First-principles data

| formula | space group | theory | result |
|---|---|---|---|
| RaSrO2 | No. 166 | r²SCAN | energy separation between the two highest valence bands 0.03 eV |
| BaB4O7 | No. 31 | r²SCAN | Ba 5p orbital occupancy per atom 5.9; centroid of the occupied Ba 5p PDOS (E_VBM = 0) -9.76 eV; B 2p orbital occupancy per atom 1.1; centroid of the occupied B 2p PDOS (E_VBM = 0) -5.82 eV; O 2p orbital occupancy per atom 5.0; centroid of the occupied O 2p PDOS (E_VBM = 0) -3.30 eV |